{"formula": "TaPtNi₂Si₄", "sg": "Pm, #6", "xc": "GGA-PBEsol", "enthalpy of formation [eV/atom]": -0.43}
{"formula": "LiSbTe₂", "sg": "C2, #5", "xc": "MACE-MPA-0 (machine-learned potential)", "atomic volume [Å³/atom]": 28.9}